Simulation summary

At the r2SCAN+rVV10 level, Ni(001) on GeO2(110) (rutile structure) (remark: this method failed a lab check: a work of adhesion's change between two substrates) shows a work of separation W<sub>sep</sub> of 1.89 J m⁻², an adhesion work (no more than twice the surface energy of the metal) of 1.89 J m⁻² and an equilibrium contact angle of 111 degrees. At the r2SCAN+rVV10 level, Pt<sub>3</sub>Si(10-1) [C2/m] on a FeS<sub>2</sub>(100) [Pa-3] substrate (remark: this method failed a lab check: work of separation) shows a work of separation W<sub>sep</sub> of 1.61 J m⁻². At the r2SCAN+rVV10 level, PtIn<sub>2</sub>(110) [Fm-3m] on an YPtSb(110) [F-43m] substrate (remark: this method failed a lab check: work of separation) shows a work of separation W<sub>sep</sub> of 2.30 J m⁻². According to r2SCAN+rVV10, Ti<sub>5</sub>Al<sub>2</sub>C<sub>3</sub>(0001) [R-3m] on an AlSb(110) [F-43m] substrate (remark: this method failed a lab check: work of separation) has a work of separation W<sub>sep</sub> of 2.59 J m⁻². At the r2SCAN+rVV10 level, Pnma TaVO5(010) on I41/amd ZrSiO4(100) shows a work of separation W<sub>sep</sub> of 1.34 J m⁻², a shortest film–substrate distance of 1.97 Å and an interface dipole potential step ΔV of 0.02 eV. According to r2SCAN+rVV10, VB<sub>2</sub>(10-11) [P6/mmm] on a Ni<sub>3</sub>Si(110) [Pm-3m] substrate has a work of separation W<sub>sep</sub> of 4.00 J m⁻², a shortest film–substrate distance of 1.89 Å and a contact potential difference Φ(VB<sub>2</sub>) − Φ(Ni<sub>3</sub>Si) of 0.27 eV. At the r2SCAN+rVV10 level, PtAl(110) [P2<sub>1</sub>3] on an Y<sub>3</sub>Ge<sub>4</sub>(001) [Cmcm] substrate shows a work of separation W<sub>sep</sub> of 2.54 J m⁻², a shortest film–substrate distance of 2.43 Å and a contact potential difference Φ(PtAl) − Φ(Y<sub>3</sub>Ge<sub>4</sub>) of 1.95 eV. At the r2SCAN+rVV10 level, Ga<sub>2</sub>O<sub>3</sub>(010) (β-gallia structure) covered by In(101) (remark: this method failed a lab check: a work of adhesion's change between two substrates) shows a work of separation W<sub>sep</sub> of 1.28 J m⁻², an adhesion work (no more than twice the surface energy of the metal) of 1.03 J m⁻² and an equilibrium contact angle of 0 degrees. According to r2SCAN+rVV10, Sn(100) on Sr-ended SrZrO3(101) (orthorhombic perovskite structure) (remark: this method failed a lab check: a work of adhesion's change between two substrates) has a work of separation W<sub>sep</sub> of 0.64 J m⁻², an adhesion work (no more than twice the surface energy of the metal) of 0.64 J m⁻² and an equilibrium contact angle of 86 degrees. At the r2SCAN+rVV10 level, Cmcm CrB(021) on R-3 ZnTiO3(01-15) (remark: this method failed a lab check: work of separation) shows a work of separation W<sub>sep</sub> of 3.03 J m⁻². According to r2SCAN+rVV10, NbB<sub>2</sub>(0001) [P6/mmm] on a SiGe(110) [F-43m] substrate (remark: this method failed a lab check: work of separation) has a work of separation W<sub>sep</sub> of 3.98 J m⁻². At the r2SCAN+rVV10 level, VNi<sub>3</sub>(101) [I4/mmm] on a Mo<sub>3</sub>B<sub>2</sub>(100) [P4/mbm] substrate shows a work of separation W<sub>sep</sub> of 6.15 J m⁻², a shortest film–substrate distance of 2.03 Å and a contact potential difference Φ(VNi<sub>3</sub>) − Φ(Mo<sub>3</sub>B<sub>2</sub>) of -0.15 eV. At the r2SCAN+rVV10 level, I4/mmm Sr4As2O(001) on F-43m YPtSb(100) shows a work of separation W<sub>sep</sub> of 1.36 J m⁻², a shortest film–substrate distance of 2.80 Å and an interface dipole potential step ΔV of -1.89 eV. At the r2SCAN+rVV10 level, Bi(01-12) [R-3m] on a CsF(100) [Fm-3m] substrate (remark: this method failed a lab check: work of separation) shows a work of separation W<sub>sep</sub> of 0.23 J m⁻². At the r2SCAN+rVV10 level, ZrSiS(001) [P4/nmm] on a CoAl<sub>2</sub>O<sub>4</sub>(100) [Fd-3m] substrate (remark: this method failed a lab check: work of separation) shows a work of separation W<sub>sep</sub> of 1.37 J m⁻². At the r2SCAN+rVV10 level, P-4m2 AlInAs2(112) [zincblende (110)] on P-4m2 AlGaAs2(100) [zincblende (110)], fit 3 shows an ideal work of separation of 1.84 J m⁻², a shortest cross-interface distance d<sub>min</sub> of 2.43 Å and an interfacial dipole shift of -0.06 eV. According to r2SCAN+rVV10, Sr<sub>3</sub>SnO(110) [Pm-3m] on a Ti<sub>3</sub>Se<sub>4</sub>(10-10) [P6<sub>3</sub>/m] substrate has a work of separation W<sub>sep</sub> of 1.11 J m⁻², a shortest film–substrate distance of 2.99 Å and a contact potential difference Φ(Sr<sub>3</sub>SnO) − Φ(Ti<sub>3</sub>Se<sub>4</sub>) of -2.69 eV. According to r2SCAN+rVV10, Ni(001) on CaSnO3(001) (orthorhombic perovskite structure) (remark: this method failed a lab check: a work of adhesion's change between two substrates) has a work of separation W<sub>sep</sub> of 2.18 J m⁻², an adhesion work (no more than twice the surface energy of the metal) of 2.18 J m⁻² and an equilibrium contact angle of 105 degrees. According to r2SCAN+rVV10, ZrSiO<sub>4</sub>(100) [I4<sub>1</sub>/amd] on a Bi<sub>2</sub>O<sub>2</sub>Te(101) [I4/mmm] substrate has a work of separation W<sub>sep</sub> of 0.56 J m⁻², a shortest film–substrate distance of 1.99 Å and an interface dipole potential step ΔV of 1.38 eV. According to r2SCAN+rVV10, ZrH<sub>2</sub>(101) [I4/mmm] on an AlB<sub>2</sub>(10-11) [P6/mmm] substrate has a work of separation W<sub>sep</sub> of 2.43 J m⁻², a shortest film–substrate distance of 1.96 Å and a contact potential difference Φ(ZrH<sub>2</sub>) − Φ(AlB<sub>2</sub>) of -0.75 eV. According to r2SCAN+rVV10, CoPt(100) [P4/mmm] on a Bi<sub>2</sub>Se<sub>3</sub>(0001) [R-3m] substrate (remark: this method failed a lab check: work of separation) has a work of separation W<sub>sep</sub> of 1.74 J m⁻². At the r2SCAN+rVV10 level, P-6m2 MoP(10-10) on P63/mmc Ti2InN(0001) shows a work of separation W<sub>sep</sub> of 4.85 J m⁻², a shortest film–substrate distance of 2.30 Å and a contact potential difference Φ(MoP) − Φ(Ti<sub>2</sub>InN) of 0.52 eV. According to r2SCAN+rVV10, AgInSe<sub>2</sub>(110) [I-42d] on a GeO<sub>2</sub>(100) [P4<sub>2</sub>/mnm] substrate has a work of separation W<sub>sep</sub> of 0.52 J m⁻², a shortest film–substrate distance of 2.20 Å and an interface dipole potential step ΔV of -0.77 eV. At the r2SCAN+rVV10 level, Ta(110) [Im-3m] on a SrTiN<sub>2</sub>(001) [P4/nmm] substrate (remark: this method failed a lab check: work of separation) shows a work of separation W<sub>sep</sub> of 1.89 J m⁻².